Simulation summary

ordered Ge$_{0.25}$Si$_{0.75}$ [R3m, no. 160], biaxially strained by +1.2% in the (0001) plane by Tersoff (force field) => frequency of the lowest Γ-point optical mode (negative values denote imaginary frequencies) 141.3 cm^-1
NbRuSi [F$\bar{4}$3m, no. 216] by r²SCAN+rVV10 => ΔH$_{f}$ -0.4 eV atom⁻¹